DFT results

Formula & Functional & Specific interfacial energy [J/m²] \\
\hline
ZnS (110) covered by Pd & r2SCAN meta-GGA & 0.74 \\
Si (100) covered by ScZn & r2SCAN meta-GGA & -0.07 \\
BP (001) covered by VNi$_2$ & r2SCAN meta-GGA & 1.30 \\
Si (100) covered by BaSi$_6$, with Sb segregated at the interface & r2SCAN meta-GGA & 0.09 \\
Cd$_2$SeTe (001) covered by YC$_2$ & r2SCAN meta-GGA & -1.26 \\
6H-SiC (0001) covered by PtTe & r2SCAN meta-GGA & 0.59 \\
InAlAs$_2$ (001) covered by CoAl & r2SCAN meta-GGA & 1.57 \\
InAlAs$_2$ (110) covered by ScIr & r2SCAN meta-GGA & 0.50 \\
Si (111) covered by ScSi, with In segregated at the interface & r2SCAN meta-GGA & 1.08 \\
ScZn12 on GaP(110) & r2SCAN meta-GGA & 0.70 \\
NiGa on AlGaN2(000-1) & r2SCAN meta-GGA & 1.77 \\
GaSb (100) covered by Rh & r2SCAN meta-GGA & -0.39 \\
Cd$_2$SeTe (001) covered by TiAl$_3$ & r2SCAN meta-GGA & 0.78 \\
6H-SiC (000-1) covered by VIr$_3$ & r2SCAN meta-GGA & 1.13 \\
c-BN (001) covered by ScRh & r2SCAN meta-GGA & 3.03 \\
AlGaAs$_2$ (110) covered by HfRh$_3$ & r2SCAN meta-GGA & 0.32 \\
Si (111) covered by V$_3$B$_2$ & r2SCAN meta-GGA & 1.44 \\
AlGaN$_2$ (000-1) covered by ReO$_3$ & r2SCAN meta-GGA & -3.30 \\
4H-SiC (0001) covered by Cr$_3$Ge & r2SCAN meta-GGA & 2.44 \\
Si (100) covered by GdSi$_2$ & r2SCAN meta-GGA & 0.77 \\
Rh2Si on 6H-SiC(0001) & r2SCAN meta-GGA & 1.33 \\
Si (111) covered by V$_3$Si, with Cl segregated at the interface & r2SCAN meta-GGA & 0.43 \\
GaN (000-1) covered by Sn$_4$As$_3$ & r2SCAN meta-GGA & 1.71 \\
Zr2Ag on GaAs(001) & r2SCAN meta-GGA & -1.00 \\
diamond (100) covered by MgY & r2SCAN meta-GGA & 1.76 \\
SiGe (110) covered by OsB$_2$ & r2SCAN meta-GGA & 1.15 \\
SiGe (110) covered by ErZn$_{12}$ & r2SCAN meta-GGA & 0.81 \\
4H-SiC (000-1) covered by CuZn & r2SCAN meta-GGA & 2.35 \\
β-Ga$_2$O$_3$ (-201) covered by ScPd$_2$Ga & r2SCAN meta-GGA & -1.43 \\
Pd2Ga on 6H-SiC(0001) & r2SCAN meta-GGA & 1.44 \\
c-BN (110) covered by Mo & r2SCAN meta-GGA & 3.44 \\
Ti on ZnSe(001) & r2SCAN meta-GGA & -0.44 \\